- β-Si3N4(10-10) with 4.5 NH2 and 4.5 NH per nm², etch step (*N)3SiF + HF(g) → (*N)2SiF2 + *NH (HF breaking the Si-N back bond), 1.32 nm² cell: HSE06-D3(BJ)//r2SCAN+rVV10 with a ωB97M-V cluster correction (remark: r2SCAN+rVV10 missed its lab check on barriers; a higher saddle may lie on the way) E(TS) − E(adsorbed reactants) 2.00 eV, E_TS (relative to separated reactants) 1.09 eV, backward activation energy E_a,b 1.45 eV
- α-cristobalite SiO2(101) slab terminated by 4.9 single Si–OH groups per nm² of surface, etch step (*O)SiF2(CH3) + HCl(g) → *OH + SiClF2(CH3)(g) (HCl breaking the last Si-O back bond), lateral cell size: 1.63 nm²: HSE06-D3(BJ)//r2SCAN+rVV10 (remark: r2SCAN+rVV10 missed its lab check on barriers) E(TS) − E(adsorbed reactants) 1.27 eV, E_TS (relative to separated reactants) 0.90 eV, reverse barrier from the adsorbed products 0.76 eV, ΔE_overall (maximum of later-state minus earlier-state energy, incl. desorption) 1.27 eV
- Ge(111) with one H on each top Ge atom, etch step I(g) → I (on its neighbour Ge), with the surface's Ge-Ge parted (the first reaction of I• near the Ge-Ge back bond of (*Ge)GeI3; once the site has reacted with 2 HI), in-plane supercell area: 1.25 nm2: HSE06-D3(BJ)//r2SCAN+rVV10 (remark: this method missed its lab check on barriers; a barrierless path may exist; another bond may react more easily; its electronic state is in doubt; semilocal DFT tends to lower or remove radicals' barriers) forward activation barrier starting from the adsorbed reactant 0.26 eV, activation barrier in the reverse direction 0.55 eV
- a-SiCN:H (21 at.% H, Si46N32C26H28), reaction Si-H + HBr → Si-Br + H2 of one molecule with one Si-H bond, reaction at the bond whose TS lies lowest of those examined: r2SCAN on r2SCAN+rVV10 geometries (remark: barely checked against measurements; the glass is a bond-switching model; this glass's gap and easiest reactions may be those of defects; probably about 0.2 eV too low, to judge by coupled cluster on molecules; the molecule may have easier ways to react) activation energy relative to the molecule's lowest-energy state next to the bond 0.61 eV
- clean Si(001)-2x1 with its in-plane lattice constant changed by +1.5%, reaction Ge2H6(g) → GeH3* + GeH3* (dissociative adsorption; the two halves go to facing atoms of two dimer rows) at whichever two nearby dimer atoms give the lowest path (bare Si and bare Si), 2.44 nm² simulation cell: HSE06-D3(BJ)//r2SCAN+rVV10 (remark: r2SCAN+rVV10 missed its lab check on barriers; a barrierless path may exist; a spin crossing wasn't calculated; the path was followed in a higher electronic state) surface reaction barrier from the adsorbed reactant, E_act 0.64 eV
- hydroxyl-terminated α-Al2O3(0001), 15.3 bridging OH per nm², reaction O-H* + (O)2SiHCl* → (O)3SiH* + HCl (later ligand exchange; following O-H* + SiHCl3 → O-SiHCl2* + HCl and then O-H* + O-SiHCl2* → (O)2SiHCl* + HCl; the grafted Si is bonded to two O of the surface), 1.37 nm² simulation cell: RPBE//r2SCAN+rVV10 (remark: r2SCAN+rVV10 missed its lab check on barriers; the saddle covers only part of the step) E_act, greatest rise from an energy minimum to a first-order saddle point 0.73 eV, ΔE‡_overall, largest rise from any state to a subsequent one, desorption step included 0.73 eV
- GaN(10-10) with each surface Ga terminated by one F and each surface N by one H, etch step *GaF + HCl(g) → *GaF-Cl + H (on 1 N) (HCl splitting its H-Cl bond), lateral cell size: 0.99 nm²: rev-vdW-DF2//r2SCAN+rVV10 (remark: not checked against measurements) E(TS) − E(adsorbed reactants) 2.49 eV, E_TS (relative to separated reactants) 2.08 eV, backward activation energy E_a,b 1.65 eV
- H/Si0.5Ge0.5(100)-(2×1) at a coverage of one H on each dimer atom, etch step (*Ge)2GeH2 → the surface without it + GeH2(g) (GeH2 leaving; once the site has reacted with 1 H2), lateral cell size: 1.22 nm²: HSE06-D3(BJ)//r2SCAN+rVV10 (remark: r2SCAN+rVV10 missed its lab check on barriers; no saddle was found; one random arrangement of the alloy) ΔE‡ 4.17 eV